Simulation summary

Q: What does transition-state theory on r2SCAN+rVV10 give for MoCl5 adsorbed on amorphous SiO2 with 4.1 Si-CH3 per nm² (1.45 nm² cell, gas at 10 Pa) (remark: not checked against measurements; one patch of a glass that a learned potential made; the slab may have a lower form)?
A: The log10 of the equilibrium fractional coverage of the molecular (non-dissociated) precursor state at 250 °C, ignoring its reactions is -8.6.

Task: estimate the transition-state theory on optB88-vdW//r2SCAN+rVV10 result for tetrakis(dimethylamido)hafnium adsorbed on a full inhibitor layer of acetic acid (bound by AcOH + OH* → C2H3O2* + H2O; 6.7 per nm²) on amorphous HfO2 with 6.7 OH per nm² (1.19 nm² cell, gas at 10 Pa) (remark: not checked against measurements; one patch of a glass that a learned potential made; with estimated vibrations).
Answer: log10 of the equilibrium fractional coverage of the molecular (non-dissociated) precursor state at 250 °C, ignoring its reactions -11.1

Task: estimate the transition-state theory on optB88-vdW//r2SCAN+rVV10 result for HfCl4 adsorbed on a full inhibitor layer of aniline (bound by aniline → C6H6N* + ½ H2; 4.5 per nm²), less one molecule per cell, on clean (100) surface of TiN (1.78 nm² cell, gas at 10 Pa) (remark: not checked against measurements; with estimated vibrations).
Answer: log10 of the equilibrium fractional coverage of the molecular (non-dissociated) precursor state at 250 °C, ignoring its reactions -6.7

Task: estimate the transition-state theory on rev-vdW-DF2//r2SCAN+rVV10 result for WCl5 adsorbed on bare (110) face of tungsten (1.13 nm² cell, gas at 10 Pa) (remark: this method missed its lab check on desorption; a lower, reacted state exists).
Answer: log10 of the equilibrium fractional coverage of the molecular (non-dissociated) precursor state at 250 °C, ignoring its reactions 0.0

Task: estimate the transition-state theory on ωB97M-V//r2SCAN+rVV10 result for tetrakis(tert-butoxo)hafnium adsorbed on amorphous Si$_3$N$_4$ surface with 4.3 NH$_2$ nm⁻² and 4.3 NH nm⁻² (2.33 nm² cell, gas at 10 Pa) (remark: not checked against measurements; one patch of a glass that a learned potential made; the slab has a lower form).
Answer: log10 of the equilibrium fractional coverage of the molecular (non-dissociated) precursor state at 250 °C, ignoring its reactions -4.6

Q: What does transition-state theory on r2SCAN+rVV10 give for (cyclopentadienyl)tris(dimethylamido)hafnium adsorbed on a full inhibitor layer of diethyl sulfide (bound by Et2S → C2H5S* + C2H5*; 2.5 per nm²), less one molecule per cell, on bare (0001) face of ruthenium (1.57 nm² cell, gas at 10 Pa) (remark: not checked against measurements; with estimated vibrations)?
A: The log10 of the equilibrium fractional coverage of the molecular (non-dissociated) precursor state at 250 °C, ignoring its reactions is -1.6.

Q: What does transition-state theory on optB88-vdW//r2SCAN+rVV10 give for (cyclopentadienyl)tris(dimethylamido)hafnium adsorbed on native copper oxide modeled as Cu$_2$O(100) with 5.6 bridging OH nm⁻² (1.43 nm² cell, gas at 10 Pa) (remark: not checked against measurements)?
A: The log10 of the equilibrium fractional coverage of the molecular (non-dissociated) precursor state at 250 °C, ignoring its reactions is -4.2.

Task: estimate the transition-state theory on optB88-vdW//r2SCAN+rVV10 result for Mo(CO)6 adsorbed on a full inhibitor layer of methanethiol (bound by MeSH + OH* → CH3S* + H2O; 4.5 per nm²) on amorphous Al$_2$O$_3$ film surface with an areal OH density of 7.2/nm² (1.11 nm² cell, gas at 10 Pa) (remark: not checked against measurements; one patch of a glass that a learned potential made; the slab has a lower form; with estimated vibrations).
Answer: log10 of the equilibrium fractional coverage of the molecular (non-dissociated) precursor state at 250 °C, ignoring its reactions -5.5

Q: What does transition-state theory on rev-vdW-DF2//r2SCAN+rVV10 give for RuO4 adsorbed on a full inhibitor layer of 3-hexyne (bound by hexyne → C6H9* + ½ H2; 2.7 per nm²) on bare (111) face of copper (1.48 nm² cell, gas at 10 Pa) (remark: not checked against measurements; the inhibitors move aside, over an unknown barrier; with estimated vibrations)?
A: The log10 of the equilibrium fractional coverage of the molecular (non-dissociated) precursor state at 250 °C, ignoring its reactions is 0.0.

Q: What does transition-state theory on optB88-vdW//r2SCAN+rVV10 give for tetrakis(dimethylamido)hafnium adsorbed on a full inhibitor layer of pyridine (bound by pyridine → C5H4N* + ½ H2; 4.6 per nm²) on bare (110) face of molybdenum (1.54 nm² cell, gas at 10 Pa) (remark: not checked against measurements; with estimated vibrations)?
A: The log10 of the equilibrium fractional coverage of the molecular (non-dissociated) precursor state at 250 °C, ignoring its reactions is -7.6.

Q: What does transition-state theory on optB88-vdW//r2SCAN+rVV10 give for tetrakis(dimethylamido)hafnium adsorbed on a full inhibitor layer of butylphosphonic acid (bound by BuPO3H2 → PC4H10O3* + H*; 3.8 per nm²) on bare C54-TiSi2(001) (1.57 nm² cell, gas at 10 Pa) (remark: not checked against measurements; the slab has a lower form; with estimated vibrations)?
A: The log10 of the equilibrium fractional coverage of the molecular (non-dissociated) precursor state at 250 °C, ignoring its reactions is -5.1.